DFT results

Compound, Space group, Case, Theory, Remark, Ionization energy [eV]
NiNbO4 (001), P2/c, 7.5 Å film, HSE06, doubtful: this k-mesh is coarse for a metal, 8.3
ordered GeS0.2Te0.8 (010), Cm, 4.1 Å film, PBE, -, 4.5
ordered Si0.5Ge0.5 (001), C2/m, "20.1 Å film, hydrogen-capped", r2SCAN, -, 4.8
tetragonal zirconium oxide sulfide (100), P4/nmm, 19.9 Å film, PBEsol0, -, 6.9
indium(II) telluride (InTe), P63/mmc, "two-dimensional (2D) nanosheet, 3 layers", HSE06@PBE, -, 5.1
rutile-type zirconium(IV) oxide (100), P42/mnm, 4.9 Å film, HSE06@PBE, -, 8.8
ordered Mg0.5Zn0.5O (10-10), R-3m, 3.5 Å film, PBEsol, -, 5.5
Mo2S2SeTe, -, two-dimensional (2D) nanosheet, LDA, doubtful, 5.0